Simulation summary

O diffusion along the Σ5 (001) twist grain boundary in bcc Mo by r²SCAN (remark: this method missed its lab check) -> migration barrier of the interstitial O (along [310]) 1.06 eV, migration barrier of the interstitial O (along [-130]) 1.06 eV